DFT results

compound; case; method; remark; result
Al on the Sc site at the Σ11 (113)[1-10] symmetric tilt grain boundary in L1_2 Al3Sc; substituting on the most compressed Sc site, one antisite atom per 1.11 nm²; r2SCAN; not checked against measurements; ΔE_seg from a substitutional site in bulk Al3Sc (negative = attractive) 0.01 eV
Sc_Al substitutional defect at the coincidence-site interface of Al3Sc(111) and TiN(111), the latter N-terminated; one antisite in an interface area of 0.87 nm², surface-cell ratio 1:4, relative rotation 0°, mismatch accommodated in TiN (-3.4%, -3.4%); r2SCAN; "not checked against measurements; an idealized interface, with no sites tried inside the TiN"; E_seg at the most stable segregation site, relative to a substitutional site in bulk Al3Sc (negative if bound) -1.70 eV